{"formula": "monoclinic Ga5In3N5As3", "sg": "Pm", "xc": "DFT (PBEsol)", "formation enthalpy [eV atom⁻¹]": 0.1}
{"formula": "tetragonal LaLuSb2", "sg": "P4/mmm", "xc": "DFT (PBEsol)", "formation enthalpy [eV atom⁻¹]": -1.1}
{"formula": "monoclinic TiSn3S4Te4", "sg": "C2", "xc": "hybrid DFT (HSE06)", "remark": "doubtful: it includes the strain energy of another functional's geometry", "formation enthalpy [eV atom⁻¹]": -0.4}
{"formula": "orthorhombic MgCd2SnS4", "sg": "Imm2", "xc": "hybrid DFT (HSE06)", "remark": "doubtful: it includes the strain energy of another functional's geometry", "formation enthalpy [eV atom⁻¹]": -0.5}
{"formula": "tetragonal PtPd2Tl", "sg": "P4/mmm", "xc": "PET-OMat-S (machine-learned potential)", "formation enthalpy [eV atom⁻¹]": -0.1}
{"formula": "tetragonal Ti4CoZn3", "sg": "P4/mmm", "xc": "DFT (r2SCAN)", "formation enthalpy [eV atom⁻¹]": -0.2}
{"formula": "TiNbC2", "sg": "P4/mmm", "xc": "DFT (PBEsol)", "formation enthalpy [eV atom⁻¹]": -0.8}
{"formula": "monoclinic InSb", "sg": "C2/m", "xc": "PET-MAD-S 1.6 (machine-learned potential)", "remark": "doubtful: it relaxed to a cell whose proportions differ from the given one's by over 8%", "formation enthalpy [eV atom⁻¹]": 0.1, "measured": "InSb (zincblende, F-43m): formation enthalpy = -29.3 kJ/mol (298 K)"}
{"formula": "tetragonal LaZn3Al", "sg": "I4mm", "xc": "hybrid DFT (HSE06)", "remark": "doubtful: it includes the strain energy of another functional's geometry", "formation enthalpy [eV atom⁻¹]": -0.4}
{"formula": "monoclinic YAgGa", "sg": "C2/m", "xc": "r²SCAN+rVV10", "formation enthalpy [eV atom⁻¹]": -0.6}
{"formula": "orthorhombic TaPd3Si5", "sg": "Imm2", "xc": "AM05", "remark": "doubtful: it includes the strain energy of another functional's geometry", "formation enthalpy [eV atom⁻¹]": -0.2}
{"formula": "monoclinic ZrTi3Si3Ge", "sg": "Pm", "xc": "vdW-DF-cx", "formation enthalpy [eV atom⁻¹]": -0.8}
{"formula": "HfZr2GeO8", "sg": "I4/mmm", "xc": "LAK", "remark": "doubtful: it includes the strain energy of another functional's geometry", "formation enthalpy [eV atom⁻¹]": -3.0}
{"formula": "triclinic BaBiS3", "sg": "P-1", "xc": "MACE-MPA-0 (machine-learned potential)", "formation enthalpy [eV atom⁻¹]": -0.9}
{"formula": "orthorhombic Mg3Pt3Al2", "sg": "Immm", "xc": "PET-OMat-S (machine-learned potential)", "formation enthalpy [eV atom⁻¹]": -0.8}
{"formula": "triclinic SrAg2SiS3Se", "sg": "P1", "xc": "TPSS", "remark": "doubtful: it includes the strain energy of another functional's geometry", "formation enthalpy [eV atom⁻¹]": -0.8}